Simulation summary

## monoclinic hafnium tantalum niobium carbide (HfTa$_2$Nb$_3$C$_6$) (Cm, #8), (100)-plane biaxial strain: +3%, cell clamped out of plane
DFT-PBE results
calculated bandgap: 0.00 eV

## Pt6TeSe5 (R32)
DFT-PBE results
calculated bandgap: 0.00 eV

## Fe2SbTe (P-6m2), +0.8% uniaxial strain along [0001]
DFT-HSE06 results
calculated bandgap: 0.00 eV

## W3ReSe8 (P-6m2), +1.6% uniaxial strain along [11-20]
DFT (LDA) results
calculated bandgap: 0.00 eV

## monoclinic Al$_2$I$_2$P$_2$Zn (C2, #5)
DFT-PBE results
calculated bandgap: 1.11 eV

## orthorhombic barium lead tin oxide (BaPbSn$_2$O$_6$) (Amm2, #38), (001) plane strained biaxially by +1.6%
PW91 results
calculated bandgap: 0.43 eV

## CdHgSe2 (R3m)
HSEsol results
calculated bandgap: 0.41 eV

## fcc Tl, under +4.5% shear between [001] and [110]
DFT-PBEsol results
calculated bandgap: 0.00 eV
experimental value: unstrained Tl (hexagonal): band gap 0 eV (metallic, no gap)